DFT results

Task: estimate the ωB97M-V//ωB97X-D3(BJ) result for gaseous TaCl4(dmp) (name: tetrachloro(3-dimethylaminopropyl)tantalum).
Answer: Ta 5d character of the excess-electron orbital in the relaxed anion 73 %, Cl 3p character of the excess-electron orbital in the relaxed anion 20 %, weight of the relaxed anion's excess-electron orbital outside the span of the occupied free-atom shells 6 % and r_rms (added-electron orbital, anion at its optimized geometry) 1.7 Å

Task: estimate the ωB97M-V//ωB97X-D3(BJ) result for gaseous Ta(NtBu)(NMe2)3 (name: (tert-butylimido)tris(dimethylamido)tantalum) (remark: the ion is at best metastable).
Answer: Ta 5d character of the excess-electron orbital in the relaxed anion 72 %, Ta 6s character of the excess-electron orbital in the relaxed anion 10 %, N 2p character of the excess-electron orbital in the relaxed anion 6 % and r_rms (added-electron orbital, anion at its optimized geometry) 1.8 Å

Task: estimate the ωB97M-V//ωB97X-D3(BJ) result for gaseous TaCl4(SMe) (name: tetrachloro(methanethiolato)tantalum).
Answer: Ta 5d character of the excess-electron orbital in the relaxed anion 70 %, Cl 3p character of the excess-electron orbital in the relaxed anion 19 %, weight of the relaxed anion's excess-electron orbital outside the span of the occupied free-atom shells 7 % and r_rms (added-electron orbital, anion at its optimized geometry) 1.8 Å

Q: What does ωB97M-V//ωB97X-D3(BJ) give for gaseous Ta(NtBu)(NEtMe) (name: (tert-butylimido)(ethylmethylamido)tantalum)?
A: The Ta 5d character of the excess-electron orbital in the relaxed anion is 90 %, the Ta 6s character of the excess-electron orbital in the relaxed anion is 6 % and the r_rms (added-electron orbital, anion at its optimized geometry) is 1.5 Å.